CoCl2, atomically thin sheet, under an in-plane biaxial strain of +1.2%
functional: HSE06
VBM depth below vacuum: 8.28 eV

HfSe2, atomically thin sheet
functional: GGA-PBE
VBM depth below vacuum: 5.58 eV

InSb3Te6, atomically thin sheet
functional: PBE+D3(BJ)
remark: doubtful
VBM depth below vacuum: 4.95 eV

CdSeMoO6, sheet
functional: GGA-PBEsol
VBM depth below vacuum: 8.47 eV

MoS2, atomically thin sheet, +1.5% uniaxial strain along the shortest lattice vector
functional: GGA-PBEsol
VBM depth below vacuum: 6.00 eV

Sb2SeTe2, atomically thin sheet
functional: GGA-PBE
remark: doubtful
VBM depth below vacuum: 5.03 eV

GaAl2In3Se6, atomically thin sheet, under an in-plane biaxial strain of +1.5%
functional: PBEsol+D3(BJ)
remark: doubtful
VBM depth below vacuum: 5.94 eV

SnSe2, sheet
functional: GGA-PBE
VBM depth below vacuum: 6.05 eV

SnS2, atomically thin sheet, under an in-plane biaxial strain of +3%
functional: LDA
VBM depth below vacuum: 7.10 eV

Al2SeS, sheet
functional: PBE0@PBE
VBM depth below vacuum: 6.11 eV

In2TaNbP4I4, sheet
functional: HSE06@PBE
remark: doubtful
VBM depth below vacuum: 5.90 eV

WTe2, atomically thin sheet
functional: HSEsol
VBM depth below vacuum: 5.11 eV